## amorphous InGaZnO4 of low density (5.53 g/cm³), Zn atom (with a share of the trapped electrons; neighbours O at 1.88, 2.14 and 2.14 Å; nearest metal In at 2.60 Å; 3.89 Å from the defect) at an O vacancy holding one H (charge -1; as H on metal; the missing O was bonded to 1 In and 2 Ga; nearest metals Ga at 1.6 Å, In at 2.3 Å, Ga at 2.6 Å, Zn at 3.5 Å and Ga at 3.5 Å)
LAK ΔSCF on r²SCAN geometries results
remark: not checked against measurements; a learned potential made the glass; metals trap two of the electrons, and in HSE06 such forms are almost never as stable as charge +1; includes a lasting rearrangement of the glass; without the cell's charged background, about 0.2 eV higher per unit of positive charge
Zn 2p binding energy relative to the average for zinc in the defect-free film: -0.04 eV